DFT results

half-Heusler TiPtGe (F4̄3m, #216), germanium vacancy (V_Ge)
functional: r2SCAN with HSE06 band edges
remark: further charges may be stable
zero-phonon energy for hole capture at a centre of charge -2: 0.93 eV
relaxation energy E_rel (hole capture, initial charge -2): 0.06 eV
free-to-bound emission peak (radiative hole capture, initial q = -2): 0.88 eV
photoluminescence linewidth at 300 K for recombination of a valence-band hole with the defect in charge state -2: 0.13 eV

chalcopyrite ZnSiAs₂ (I4̄2d, #122)
functional: DFT (r2SCAN)
ΔHf: -0.28 eV per atom
observed: formation enthalpy -92.9 kJ/mol, or -0.241 eV/atom

1T-VS2 (P-3m1), (10-12) surface, ending in S over V
functional: r2SCAN+rVV10
mean tensile surface stress (τ11 + τ22)/2: 0.5 N/m

BiPS4 (Ibca), interstitial S
functional: r2SCAN+rVV10 with HSE06 band edges
ZPL position for electron capture by a center of charge +1: 1.40 eV
relaxation energy for electron capture in charge state +1: 0.42 eV
average phonon energy ⟨ħω⟩ for electron trapping at a defect of charge +1: 34 meV
lower limit on the Huang–Rhys factor for electron capture by a center of charge +1: 12.5
classical energy barrier to non-radiative electron capture by the defect in charge state +1: 0.56 eV
luminescence band maximum for radiative capture of an electron by the defect with charge +1: 0.98 eV